{"formula": "4H-silicon carbide", "sg": "No. 186", "case": "complex of an aluminum atom occupying a silicon lattice site and a germanium atom occupying a silicon lattice site, 4H, charge state 0, S = 1/2, hh configuration on the Si sublattice, approx. C1 symmetry", "xc": "DD-PBE0 on HSE06 geometries", "remark": "probably depends on the cell's size", "summed spin population Σρ(Al) [electrons]": 0.02, "summed spin population Σρ(C) [electrons]": 0.94, "summed spin population Σρ(Ge) [electrons]": 0.01, "summed spin population Σρ(Si) [electrons]": 0.03}
{"formula": "N on O's site near the interface of Al2O3 on Al0.25Ga0.75N(0001)", "case": "4.7 Å into the amorphous Al2O3 from interface 1, the Ga face, (0001), of Al0.25Ga0.75N against Al2O3, at a site bonded to 3 Al", "xc": "HSE", "remark": "one site in one model", "total spin moment in charge state +3 [μ_B]": 0.00, "N–O bond length, the shortest bond of the N atom, in charge state +3 [Å]": 1.212, "IAO charge on the nitrogen atom (q = +3) [e]": -0.11}
{"formula": "amorphous InGaZnO4 with a low mass density of 5.24 g cm⁻³", "case": "Zn atom (bonded to 4 O; 3.34 Å from the defect) at an O vacancy (charge +2; the missing O was bonded to 1 In, 1 Ga and 1 Zn; nearest metals Ga at 2.4 Å, In at 2.5 Å, Zn at 2.6 Å, Ga at 2.8 Å and Zn at 3.3 Å)", "xc": "r²SCAN", "remark": "not checked against measurements; a learned potential made the glass; without the cell's charged background, about 0.2 eV higher per unit of positive charge; with the core hole its sign may differ", "initial-state Zn 1s core-level binding energy shift relative to the Zn average in the defect-free film [eV]": -0.12, "change in the atom's initial-state Zn 1s binding energy on introducing the defect [eV]": 0.01}
{"formula": "Ni at the coherent interface of Rh(111) with Ru(0001)", "case": "one solute atom per 0.75 nm², matched at 1:1 surface cells, rotated by 0°, Ru strained by -0.6% and -0.6%", "xc": "GGA-PBEsol", "remark": "the same calculation in r2SCAN missed its lab check; an idealized interface, with no sites tried inside the Ru; the conductor would break within itself first", "Δ(2γ_int) per solute atom in the Rice-Wang model, solute on the Ru fracture surface (negative = embrittling) [eV]": 0.55}
{"formula": "HfZrO4 (HZO)", "sg": "No. 7", "case": "complex of a tungsten atom occupying a hafnium lattice site and interstitial oxygen, polar orthorhombic phase, alternating Hf and Zr (001) planes, +2 charge state, 3-fold coordinated O site, C1 symmetry", "xc": "r²SCAN", "O-O bond distance at the defect site [Å]": 1.435, "net μ_spin [μ_B]": 0}
{"formula": "cubic SrTiO3", "sg": "Pm-3m", "case": "interstitial Mn", "xc": "r2SCAN with HSE06 band edges", "remark": "not converged with the cell's size; a lower state may be missing; a charge may not be stable; less sure for a partly filled d or f shell; an unsure finite-size correction; the carriers may be the host's own; the host's gap is unsure", "(5+/7+) thermodynamic transition level above the valence band edge [eV]": 0.04, "(5+/7+) thermodynamic transition level below the conduction band edge [eV]": 3.29}
{"formula": "SiO2(101) (α-cristobalite, 4.9 single silanols/nm²)", "case": "band of the umbrella of CH3 bonded to C (2 modes per cell) at the reacting site after the step O-HfCl3* + iPrOH → O-HfCl2(OiPr)* + HCl (earlier: HfCl4 binds at O-H and loses Cl as HCl), lateral cell size 1.6 nm²", "xc": "r2SCAN+rVV10", "remark": "not checked against measurements; the product may have lower forms", "out-of-plane IR intensity per cell [km/mol]": 7.8}
{"formula": "reaction Al(EtCp)(CH3)* → Al(CH3)* + (EtCp)* on Al-terminated NiAl(100)", "xc": "r2SCAN+rVV10//rev-vdW-DF2", "remark": "this method puts whole depositions too far uphill; an adsorbate's ring lies on the surface, and has nearly left its metal", "surface reaction energy ΔE, each adsorbate in its own cell [eV]": -1.40}
{"formula": "GaSb", "sg": "F-43m", "case": "interstitial F at the Sb core of the 30° Shockley partial, Burgers vector 1/6⟨112⟩, line along ⟨110⟩, glide plane (111), core structure: glide set, with its core atoms paired along the line, one defect per 17.3 Å of line", "xc": "r²SCAN", "remark": "this method missed its lab check in Si; includes the potential of a charged line, which depends on the cell", "defect–dislocation binding energy at EF = EV + 0.09 eV, positive for attraction [eV]": 0.81, "defect–dislocation binding energy at EF = EV + 0.36 eV, positive for attraction [eV]": 0.81}
{"formula": "Ga-Zn-O in the amorphous phase (Ga:Zn at. ratio 5:1)", "case": "O atom (neighbours Ga at 1.81 Å (which has 4 O), Zn at 1.90 Å (4 O), Zn at 1.97 Å (5 O); 2.46 Å from the defect) at an O vacancy with two H 3.8 and 4.0 Å away (charge +1; as unbonded H and H on metal; the missing O was bonded to 3 Ga; the metals nearest to the vacant site are Ga at 1.7 Å, Ga at 2.1 Å, Ga at 2.5 Å, Ga at 3.0 Å and Ga at 3.4 Å)", "xc": "LAK on r2SCAN geometries", "remark": "a learned potential made the glass; this form is never the stable one in HSE06", "¹⁷O a_iso [MHz]": -24.0, "principal ¹⁷O HFCC (smallest in magnitude) [MHz]": -13.0, "intermediate-magnitude principal value of the ¹⁷O hyperfine tensor [MHz]": -13.4, "largest-magnitude ¹⁷O A-tensor principal component [MHz]": -45.5}
{"formula": "beta-gallium oxide", "sg": "No. 12", "case": "complex of a calcium atom occupying a gallium lattice site and a hafnium atom occupying a gallium lattice site, most favourable atomic arrangement for each defect charge", "xc": "HSE", "remark": "the supercell may bias an open shell's anisotropy; not checked against measurements", "slope of defect formation energy vs. (001) biaxial tensile strain, charge state +1, Fermi level at VBM [meV/%]": -349, "rate of change of formation energy with axial tensile strain, stress applied along [100] only, charge +1, electron chemical potential at the valence band maximum [meV/%]": -75}
{"formula": "the reaction CH2C* → CH2* + C* on Al-terminated D023-ZrAl3(110)", "xc": "r2SCAN+rVV10//rev-vdW-DF2", "remark": "not checked against measurements", "surface reaction energy ΔE, each adsorbate in its own cell [eV]": 0.05}
{"formula": "breaking of the Al-O bond in a cluster model of Al2O3, AlCl2(H2O)-OAl(OH)2(H2O), on reaction with OH⁻ in the aqueous phase", "case": "1 M etchant, +3 explicit H2O, hydrolytic cleavage", "xc": "PBE0-D3(BJ)/SMD//B3LYP-D4", "remark": "this method missed its lab check; the change with temperature is unreliable; the metal has fewer neighbors than in many solids, so may react far more easily than its film; the metal may hold too few waters; ωB97M-V's barriers on metals are below measured ones; forms with a further bridge, which can be much lower, were left out", "log10 of the Eyring rate constant per bond (s⁻¹) at 80 °C and 1 M etchant": 10.5}
{"formula": "decomposition of Co(CO)3(NO)* to Co(CO)2(NO)* + CO* on C2H5-covered Al/Co-terminated CoAl(110) at 3.3 C2H5/nm²", "case": "simulation cell of 0.91 nm² in the surface plane", "xc": "rev-vdW-DF2", "remark": "this method missed its lab check on clean surfaces' barriers; the saddle has no imaginary mode on a rigid slab; further bonds break past the saddle", "intrinsic activation energy of the surface step, from the adsorbed reactant [eV]": 0.17, "energy of the activated complex relative to the reactant in the gas phase [eV]": -2.91}
{"formula": "BP (F-43m) with 6.25% of the B atoms replaced by Sn (2.7×10²¹ cm⁻³)", "case": "regularly spaced neutral dopants, constrained to the pristine r2SCAN cell, no SO coupling", "xc": "HSE06 on r2SCAN geometries", "remark": "not checked against measurements", "doped-to-undoped band velocity ratio at the Fermi surface, corrected for supercell band folding": 1.01, "spectral weight of the unfolded band at the Fermi surface [%]": 82, "Sn contribution to the band at the Fermi level [%]": 9.9, "band weight on replaced host atom (undoped, at FS) [%]": 2.4}
{"formula": "amorphous HfO2 with 6.7 F per nm²", "case": "surface Hf atom (bonded to 3 O and 3 F, and to S of the adsorbate; 2.7 Å below the adsorbate-free surface's top heavy atom) beside intact adsorbed H2S, coverage 0.84 per nm²", "xc": "PBEsol ΔSCF on r2SCAN+rVV10 geometries", "remark": "its lab check passed, but had no case like this; one small patch, and a learned potential made the glass; the surface is metastable, as it has a lower form; less sure for a transition metal in a compound", "binding energy offset of the hafnium 4f7/2 photoemission peak from the substrate's own peak [eV]": 0.64}
{"formula": "supported Bi_5 cluster on hydroxylated α-Al2O3(0001) at a bridging-OH density of 15.3 nm⁻²", "case": "lowest-energy structure found, unreacted with the surface", "xc": "rev-vdW-DF2", "remark": "the same calculation in r2SCAN+rVV10 missed its lab check", "binding energy per atom relative to isolated adatoms (positive = bound) [eV]": 1.74, "dissociation energy for loss of one atom as an isolated adatom [eV]": 1.12, "average energy per atom needed to remove all atoms of the cluster from the surface to vacuum as free atoms [eV]": 2.26, "reaction energy for dissociation into adsorbed fragments of 3 and 2 atoms [eV]": 1.67}
{"formula": "amorphous In-Ga oxide (In:Ga = 3:1)", "case": "O atom (bonded to 2 In and 2 Ga; 3.59 Å from the defect) at an O vacancy holding two H (charge +2; as one H on metal and a hydroxyl; the missing O was bonded to 2 In and 2 Ga; nearest metals Ga at 1.8 Å, In at 2.4 Å, Ga at 2.4 Å, In at 2.4 Å and Ga at 3.4 Å)", "xc": "HSE06 on r2SCAN geometries", "remark": "such values missed their lab check; a learned potential made the glass", "¹⁷O QCC (C_Q) [MHz]": -1.97}
{"formula": "m-zirconia", "case": "fluorine atom occupying an oxygen lattice site, 4e site, 3×Zr + 1×O coordination, d_avg = 2.21 Å, μi = μi(pure element)", "xc": "HSE", "remark": "not checked against measurements", "E_f(q = 0, EF = E_VBM) [eV]": 1.24}
{"formula": "F-covered Cu(100) at a coverage of 3.9 F atoms/nm², starting from the clean surface", "case": "lateral cell area of 1.01 nm²", "xc": "r2SCAN+rVV10", "⟨q_Bader⟩, added F, CN_Cu = 2 [e]": -0.71, "average F–Cu distance for added F with 2 bonded Cu neighbours [Å]": 1.940}
{"formula": "Nb2N", "sg": "P-31m", "case": "Au migration by the vacancy mechanism, on Nb's site, paired with a vacancy of Nb, rich limits set by the pure elements or spontaneous vacancies, ignoring other compounds", "xc": "optB86b-vdW on r2SCAN geometries", "remark": "the same calculation in r2SCAN missed its lab check; diffusion in real samples may be far faster", "Ea for diffusion, equilibrium cv, Nb-rich [eV]": 5.93, "Ea for diffusion, equilibrium cv, N-rich [eV]": 4.36}
{"formula": "Si", "sg": "Fd-3m", "case": "Ag on Si's site at the 90° Shockley partial, Burgers vector 1/6⟨112⟩, line along ⟨110⟩, glide plane (111), core structure: glide set, with the double-period reconstruction, one defect per 15.4 Å of line", "xc": "r²SCAN", "remark": "this method missed its lab check", "defect–dislocation binding energy at EF = EV + 0.07 eV, positive for attraction [eV]": 1.14, "defect–dislocation binding energy at EF = EV + 0.59 eV, positive for attraction [eV]": 1.48}
{"formula": "reaction Cu(Me-amd)* → Cu* + Me-amd* on Al-terminated θ-CuAl2(001) precovered with 15.7 Al per nm²", "case": "1.46 nm² cell, Me-amd: N,N'-dimethylacetamidinate", "xc": "rev-vdW-DF2", "remark": "this method missed its lab check on clean surfaces' barriers; the clean surface was searched harder than the layer; the clean surface's value is doubtful", "TS energy shift, covered minus clean surface, gas-referenced [eV]": -0.22}
{"formula": "RuSi (ruthenium monosilicide)", "sg": "No. 221", "case": "beryllium hopping between interstitial positions", "xc": "PBEsol on r2SCAN geometries", "remark": "not checked against measurements", "activation energy for migration in three dimensions [eV]": 0.97, "dissolution energy of Be at the rate-limiting saddle point (reference: bulk beryllium) [eV]": 4.83}